compound & symmetry & case & method & remark & highest Γ-point phonon frequency [cm-1] \\
\hline
V3Mo2 & R-3m & - & PET-OMat-S (machine-learned potential) & without LO-TO splitting & 261 \\
Fe3Pt2Co5 & P4/mmm & - & SevenNet-l3i5 (machine-learned potential) & without LO-TO splitting & 322 \\
Au2Ga2Se3S & Fmm2 & - & PET-MAD-S 1.6 (machine-learned potential) & without LO-TO splitting & 395 \\
SrVSb2 & R-3m & - & MACE-MPA-0 (machine-learned potential) & doubtful: it relaxed to a cell whose proportions differ from the given one's by over 8%; without LO-TO splitting & 171 \\
rock-salt YN & - & -0.8% biaxial strain in the (110) plane & HSE06 & without LO-TO splitting & 238 \\
MgInAsSe & R3m & - & SevenNet-0 (machine-learned potential) & without LO-TO splitting & 248 \\
Ta5Mn4Ni & P4/mmm & - & PBEsol & without LO-TO splitting & 288 \\
BaIr2Sn5 & Immm & - & MACE-MPA-0 (machine-learned potential) & without LO-TO splitting & 267 \\